Calculated properties

At the r²SCAN + a Boltzmann size-effect model level, Pt₇Cu [Fm-3m, cubic] ((001) top surface, current in that plane and perpendicular to [110], single crystal with fully diffuse surfaces) (remark: not checked against measurements; its bulk resistivity comes from a calculation that missed its lab check) shows a square-wire resistivity at 295 K (5 nm wide) of 17.7 μΩ cm, a square-wire resistivity at 295 K (10 nm wide) of 14.1 μΩ cm and a square-wire resistivity at 295 K (20 nm wide) of 12.0 μΩ cm.